DFT results

At the HSE06+D3 level, AlGaS3 (R-3m, No. 166) shows a ΔEf of -1.01 eV/atom.
According to HSE06, LaGeSbO6 (P312, No. 149) has a calculated min. direct gap of 5.72 eV.
According to the study of a molecule's splitting in DFT (r2SCAN, on a path from the gas that only a learned potential relaxed), the (107) surface plane of Au4La3Ge4 (Immm, No. 71) (remark: on (107)) has an activation barrier Ea for dissociative adsorption of H2(g) calculated with the r2SCAN functional of 0.00 eV.
At the r2SCAN+rVV10 level, B4O5S (P2_1/m, No. 11) shows a ΔEf of -2.19 eV/atom.
According to r²SCAN, the (110) surface plane of GaNi2Mg (Fm-3m, No. 225) (treated as non-magnetic) has an electron work function of 4.30 eV.
At the r²SCAN level, a neutral Ag vacancy in Ag2Au3S5 (C2/m) (Ag-rich) shows an E_f of 1.19 eV.
According to r²SCAN, PdCa2NaH5 (I4/mcm, No. 140) has a cell volume per atom of 13.0 Å³/atom.
According to r²SCAN, NbLiB2O6 (P2_1, No. 4) has a cell volume per atom of 12.5 Å³/atom.
At the r²SCAN level, AlFe5Si4 (Immm, No. 71) shows a cell volume per atom of 10.3 Å³/atom.
At the r2SCAN+rVV10 level, LiGeBr3 (R-3, No. 148) shows a net spin moment of 0.00 μB/atom.
According to HSE06, ThNH (Pnma, No. 62) has a calculated min. direct gap of 3.46 eV.
According to r²SCAN, Ru4B5 (P6_3/mmc, No. 194) has a ρ of 8.76 g/cc, an E_hull (compound itself excluded from the hull) of -4 meV per atom, a cohesive energy of 6.60 eV/atom and a Fermi-level density of states of 0.23 per eV per atom.
According to r²SCAN, BaCa3Ti2O9 (Pmc2_1, No. 26) has a mean surface energy of the equilibrium morphology of 0.72 J/m^2, a dominant facet family's share of the equilibrium crystal shape (ECS) area of 46 %, a Wulff shape flatness of 1.47 and a formation energy E_f of 5 nm NPs of -3.030 eV/atom.
According to HSE06, MoNbO4Cl3 (P1, No. 1) has a calculated min. direct gap of 3.31 eV.
At the r²SCAN level, tetragonal LaOF shows a high-frequency dielectric constant ε∞ (r2SCAN) of 3.39.
According to r2SCAN+rVV10, PtB (P63/mmc) has a ΔEf of 0.07 eV/atom.
At the r2SCAN+rVV10 level, the (10-10) surface plane of PbLi2F6 (P-31m, No. 162) shows a semilocal ionization energy of 9.36 eV and an electron affinity (semilocal DFT) of 5.49 eV.
At the r²SCAN level, PbCl2 (Fm-3m, No. 225) shows a ρ of 5.37 g/cc, an E_hull (compound itself excluded from the hull) of 19 meV per atom and a cohesive energy of 3.18 eV/atom. Experiment gives PbCl2 (Pnma) a cohesive energy of 2.74 eV per atom (heats of formation). Experiment gives PbCl2 (cotunnite, Pnma) a density of 5.85 g/cm³.
According to r2SCAN+rVV10, Tl2Mg2Te3 (R-3m) has a cell volume per atom of 30.2 Å³/atom.
According to VASP (PBEsol with hybrid band edges), InP (dopant: Mg, doping density: 10^15.4/cm³, growth: 850 °C at anion share 0.7) (remark: in holes, at the solubility limit) has a log₁₀ of the upper limit on doping in cm⁻³ of 17.84.
According to r2SCAN+rVV10, the (001) surface plane of KSiHS (P2_1/m, No. 11) has a surface energy γ of 0.21 J/m^2.
At the r²SCAN level, CuLaOS (P4/nmm, No. 129) shows a ρ of 6.12 g/cc and an E_hull (compound itself excluded from the hull) of -18 meV per atom. When CuLaOS (P4/nmm) is measured, the density is 6.14 g/cm³ (measured density).
At the DFT code (LDA) level, TiC on nitride planes Al·Al·Al·Al·Al·Al·Al·Al·Al·Al·Al·Al·Al on GaN at −2.4% strain, In in channel plane 2 (remark: planes in order from the GaN) shows a sheet density of 17.4 10¹²/cm², a mean value of the barrier height of 2.49 eV, a smallest buckling amplitude among the nitride planes of 0.58 Å, a depth of the two-dimensional electron gas of 3.49 Å and a subband splitting energy of 1.09 eV.
At the DFT code (r2SCAN) level, Sn impurity in strained Si(001) under Br (ε = +2%, Δμ_Br = −0.48 eV) shows a surface formation energy of 0.793 J/m^2, a clearing chemical potential of -1.11 eV, an average surface stress τ_avg of 0.0902 N/m and a margin to a phase boundary of 0.60 eV.
At the r²SCAN level, AlMnSi (Fdd2, No. 43) shows a largest local moment of 1.69 μB, a μ_0M_s of 0.00 T and an energy gain of the FM state over the most stable alternative spin configuration of -247 meV per magnetic atom.
According to r²SCAN, PtLaGeSi2 (P4/nmm, No. 129) has a ΔEf of -0.81 eV/atom.
According to r2SCAN+rVV10, GaOBr (Pca2_1, No. 29) has a ΔEf of -1.59 eV/atom.
According to a fit to the RPA's screening (on r2SCAN's bands), Al2TeO6 (P42/mnm) has an inverse screening length of 1.48 Å⁻¹.
According to r²SCAN, CuNbF6 (P-31c) has a cell volume per atom of 13.3 Å³/atom.
According to r²SCAN, the (331) surface plane of L21 AlCuAu2 has a surface energy γ of 1.13 J/m^2.
According to r²SCAN, La3AsS3 (R3c, No. 161) has a ΔEf of -2.32 eV/atom.
According to r²SCAN, LaBe3N3 (Pm-3n) has a calculated energy gap of 2.05 eV.